Calculated properties

We ran r²SCAN with half a core hole on an O atom (neighbours Ga at 1.81 Å (which has 4 O), Ga at 1.85 Å (4 O), In at 2.08 Å (5 O)) in InGaZnO₄ (amorphous, low density, 5.24 g/cm³) (non-defective cell, melt-quench realization 5, spectrum broadened by 1 eV, photon energies calibrated using the experimental ZnO peak) (remark: such values missed their lab check; a learned potential made the glass) and found that its onset of the O K-edge absorption (where the cross-section reaches 0.25 Mb) is 532.74 eV, its centroid of the O K-edge absorption (over 528 to 548 eV) is 539.14 eV, its peak energy of the O K-edge absorption (1st of 3 peaks) is 535.0 eV, its peak energy of the O K-edge absorption (2nd of 3 peaks) is 538.5 eV and its peak energy of the O K-edge absorption (3rd of 3 peaks) is 543.0 eV.